Calculated properties

With r2SCAN on r2SCAN+rVV10 geometries, we obtain for a free-standing (111) film of 5 cation layers cut from cubic P-43m ZrO2 (with 2 H2O taken up on each face per 45 Å² cell) (remark: not checked against measurements) an E(parent bulk) − E(monoclinic P21/c bulk) of 112.2 meV per cation.
With LDA on r2SCAN+rVV10 geometries, we obtain for a t-Hf0.5Zr0.5O2 (101) slab in vacuum (P42/nmc, 5 cation layers) (hkl relative to a 3.6 Å × 3.6 Å × 5.2 Å cell, alternating Hf and Zr cation planes, each surface covered with 4 HF per 45 Å² cell) (remark: not checked against measurements) an E(parent bulk) − E(monoclinic P21/c bulk) of 84.7 meV per cation.